ωB97M-V/C-PCM//B3LYP-D4 predicts that the aqueous cleavage of the Si-O bond of SiH3-OSiH3 (a cluster model of hydrogen silsesquioxane) by water (helped by H3PO4) (microsolvated by 3 additional H2O, c(etchant) = 1 mol/L, direct path without an adduct) (remark: this method missed its lab check) has a Gibbs energy of the reactant complex relative to the separated reactants (25 °C) of 35.8 kJ/mol, a Gibbs energy of the transition state relative to the separated reactants (Si-O forms, Si-O breaks and 3 H transfers, 25 °C) of 85.0 kJ/mol and a Gibbs energy of the product complex relative to the separated reactants (25 °C) of 34.7 kJ/mol. PBE0-D3(BJ)/SMD//B3LYP-D4 gives OH⁻-induced Si–Si cleavage of SiHF2-SiH3 in water (cluster model for Si) (1 M etchant, 3 more waters treated explicitly, associative channel) (remark: this method missed its lab check) a Gibbs energy of the reactant complex relative to the separated reactants (25 °C) of 35.2 kJ/mol, a Gibbs energy of the first intermediate relative to the separated reactants (adduct, 25 °C) of -52.2 kJ/mol, a Gibbs energy of the second transition state relative to the separated reactants (Si-Si breaks, 25 °C) of -7.2 kJ/mol, a Gibbs energy of the second intermediate relative to the separated reactants (with the bond broken and a new group on the center, 25 °C) of -16.9 kJ/mol, a Gibbs energy of the third transition state relative to the separated reactants (2 H transfers, 25 °C) of -16.7 kJ/mol and a Gibbs energy of the product complex relative to the separated reactants (25 °C) of -152.5 kJ/mol. ωB97M-V/C-PCM//B3LYP-D4 predicts that the reaction in which H3PO4 cleaves the Si–O bond of the borosilicate glass model fragment Si(OH)3-OB(OH)2 in an aqueous medium (1 M etchant, 3 more waters treated explicitly, associative channel) (remark: this method missed its lab check) has a Gibbs energy of the reactant complex relative to the separated reactants (25 °C) of 1.1 kJ/mol, a Gibbs energy of the first transition state relative to the separated reactants (Si-O forms, 25 °C) of 34.1 kJ/mol, a Gibbs energy of the intermediate relative to the separated reactants (adduct, 25 °C) of 30.2 kJ/mol, a Gibbs energy of the second transition state relative to the separated reactants (Si-O breaks and H transfer, 25 °C) of 56.3 kJ/mol and a Gibbs energy of the product complex relative to the separated reactants (25 °C) of 23.2 kJ/mol. r2SCAN-D4/SMD//B3LYP-D4 predicts that the aqueous cleavage of the Si-O bond of Si(OH)3-OSi(OH)3 (a cluster model of SiO2) by H2F3⁻ (3 further explicit waters, etchant at 1 mol/L, associative path) (remark: this method missed its lab check) has a Gibbs energy of the reactant complex relative to the separated reactants (25 °C) of -16.5 kJ/mol, a Gibbs energy of the first transition state relative to the separated reactants (Si-F forms, 25 °C) of 24.4 kJ/mol, a Gibbs energy of the intermediate relative to the separated reactants (adduct, 25 °C) of 6.4 kJ/mol, a Gibbs energy of the second transition state relative to the separated reactants (Si-O breaks and H transfer, 25 °C) of 17.6 kJ/mol and a Gibbs energy of the product complex relative to the separated reactants (25 °C) of -29.1 kJ/mol. r2SCAN-D4/SMD//B3LYP-D4 predicts that the attack of H3PO4(aq) that breaks the Si–N bond of Si(NH2)3-NHSi(NH2)3 (a cluster representing silicon nitride) (1 M etchant, 3 more waters treated explicitly, associative channel) (remark: this method missed its lab check) has a Gibbs energy of the reactant complex relative to the separated reactants (25 °C) of -36.5 kJ/mol, a Gibbs energy of the first transition state relative to the separated reactants (Si-O forms, 25 °C) of -12.5 kJ/mol, a Gibbs energy of the first intermediate relative to the separated reactants (adduct, 25 °C) of -73.8 kJ/mol, a Gibbs energy of the second transition state relative to the separated reactants (H transfer, 25 °C) of -46.8 kJ/mol, a Gibbs energy of the second intermediate relative to the separated reactants (adduct, 25 °C) of -67.8 kJ/mol and a Gibbs energy of the third transition state relative to the separated reactants (Si-N breaks, 25 °C) of -55.8 kJ/mol. r2SCAN-D4/SMD//B3LYP-D4 predicts that the Si-O bond-breaking step in wet etching of low-k OSG (modeled by the Si(CH3)(OH)2-OSi(OH)3 cluster) by aqueous F⁻ (1 M etchant, 3 more waters treated explicitly, associative channel) (remark: this method missed its lab check) has a Gibbs energy of the reactant complex relative to the separated reactants (25 °C) of -9.8 kJ/mol, a Gibbs energy of the first transition state relative to the separated reactants (Si-F forms, 25 °C) of 39.9 kJ/mol, a Gibbs energy of the intermediate relative to the separated reactants (adduct, 25 °C) of 28.9 kJ/mol, a Gibbs energy of the second transition state relative to the separated reactants (Si-O breaks, 25 °C) of 53.6 kJ/mol and a Gibbs energy of the product complex relative to the separated reactants (25 °C) of 20.6 kJ/mol. PBE0-D3(BJ)/SMD//B3LYP-D4 predicts that Si nitride Si-N bond cleavage by NH2O⁻ (Si(NHSiH3)3-NH2 cluster, aqueous phase) (1 M etchant, 3 more waters treated explicitly, associative channel) (remark: this method missed its lab check) has a Gibbs energy of the reactant complex relative to the separated reactants (25 °C) of 13.8 kJ/mol, a Gibbs energy of the first transition state relative to the separated reactants (Si-O forms, 25 °C) of 65.7 kJ/mol, a Gibbs energy of the first intermediate relative to the separated reactants (adduct, 25 °C) of 46.6 kJ/mol, a Gibbs energy of the second transition state relative to the separated reactants (H transfer, 25 °C) of 47.8 kJ/mol, a Gibbs energy of the second intermediate relative to the separated reactants (adduct, 25 °C) of 38.9 kJ/mol and a Gibbs energy of the third transition state relative to the separated reactants (Si-O forms, 25 °C) of 73.8 kJ/mol. r2SCAN-D4/SMD//B3LYP-D4 gives the aqueous cleavage of the B-O bond of B(OH)2-OPO(OH)2 (a cluster model of borophosphosilicate glass) by HF (1 M etchant, 3 more waters treated explicitly, associative channel) (remark: this method missed its lab check) a Gibbs energy of the reactant complex relative to the separated reactants (25 °C) of -12.2 kJ/mol, a Gibbs energy of the first transition state relative to the separated reactants (B-F forms and H transfer, 25 °C) of 12.7 kJ/mol, a Gibbs energy of the intermediate relative to the separated reactants (adduct, 25 °C) of -26.0 kJ/mol, a Gibbs energy of the second transition state relative to the separated reactants (B-O breaks, 25 °C) of -4.9 kJ/mol and a Gibbs energy of the product complex relative to the separated reactants (25 °C) of -23.3 kJ/mol. PBE0-D3(BJ)/SMD//B3LYP-D4 gives aqueous acid attack by H3O⁺ on cluster-modeled low-k organosilicate (Si(OSiH3)2(OH)-CH3) with hydrolytic Si-C bond rupture (3 more waters included explicitly, 1 mol dm⁻³ etchant, proceeds dissociatively) (remark: this method missed its lab check; probably too high, as the hydronium must stay beside the bond) a Gibbs energy of the reactant complex relative to the separated reactants (25 °C) of 32.5 kJ/mol, a Gibbs energy of the first transition state relative to the separated reactants (Si-C breaks and 3 H transfers, 25 °C) of 185.7 kJ/mol, a Gibbs energy of the first intermediate relative to the separated reactants (with the bond broken and nothing in its place, 25 °C) of 175.6 kJ/mol, a Gibbs energy of the second intermediate relative to the separated reactants (with the bond whole, 25 °C) of 185.2 kJ/mol and a Gibbs energy of the product complex relative to the separated reactants (25 °C) of -42.7 kJ/mol. r2SCAN-D4/SMD//B3LYP-D4 gives the B-O bond-breaking step in the etching of borosilicate glass by aqueous F⁻ (cluster model B(OH)F-OSi(OH)3) (1 M etchant, 3 more waters treated explicitly, associative channel) (remark: this method missed its lab check) a Gibbs energy of the reactant complex relative to the separated reactants (25 °C) of -15.1 kJ/mol, a Gibbs energy of the first transition state relative to the separated reactants (B-F forms, 25 °C) of 2.4 kJ/mol, a Gibbs energy of the intermediate relative to the separated reactants (adduct, 25 °C) of -37.0 kJ/mol and a Gibbs energy of the product complex relative to the separated reactants (25 °C) of -30.3 kJ/mol. LC-ωPBE-D3(BJ)/SMD//B3LYP-D4 gives the aqueous cleavage of the Si-N bond of SiF3-NHSiH3 (a cluster model of silicon nitride) by NH2OH (by its O) (1 M etchant, 3 more waters treated explicitly, associative channel) (remark: this method missed its lab check) a Gibbs energy of the reactant complex relative to the separated reactants (25 °C) of 27.0 kJ/mol, a Gibbs energy of the first intermediate relative to the separated reactants (adduct, 25 °C) of 17.7 kJ/mol, a Gibbs energy of the second transition state relative to the separated reactants (H transfer, 25 °C) of 22.7 kJ/mol, a Gibbs energy of the second intermediate relative to the separated reactants (adduct, 25 °C) of -21.3 kJ/mol, a Gibbs energy of the third transition state relative to the separated reactants (Si-O forms, 25 °C) of 18.2 kJ/mol and a Gibbs energy of the third intermediate relative to the separated reactants (adduct, 25 °C) of 4.2 kJ/mol. ωB97M-V/SMD//B3LYP-D4 gives HF-induced splitting of GeCl3-OGeH3 (GeO2 model cluster) at its Ge–O bond with H3O⁺ as co-reactant under aqueous conditions (3 extra explicit H2O, [preassociated etchant] = 1 M, associative mechanism) (remark: this method missed its lab check) a Gibbs energy of the reactant complex relative to the separated reactants (25 °C) of 33.6 kJ/mol, a Gibbs energy of the first transition state relative to the separated reactants (Ge-F forms and H transfer, 25 °C) of 47.3 kJ/mol, a Gibbs energy of the first intermediate relative to the separated reactants (adduct, 25 °C) of 33.9 kJ/mol, a Gibbs energy of the second intermediate relative to the separated reactants (adduct, 25 °C) of 29.9 kJ/mol, a Gibbs energy of the third transition state relative to the separated reactants (Ge-O forms and H transfer, 25 °C) of 35.0 kJ/mol and a Gibbs energy of the third intermediate relative to the separated reactants (adduct, 25 °C) of 25.8 kJ/mol.